Simulation summary

A C atom (in a molecule with no bond to the surface; bonded to 3 H and C) of intact adsorbed Si(nPr)(OMe)3 on CH3-terminated amorphous SiO2 (4.1 Si-CH3 nm⁻²) (0.69 nm⁻² coverage) was studied in HSE06 ΔSCF on r²SCAN+rVV10 geometries (remark: not checked against measurements; one small patch, and a learned potential made the glass), where its core-level C 1s binding-energy shift (relative to C bonded to 3 H and C in gaseous Si(nPr)(OMe)3) equals -0.98 eV.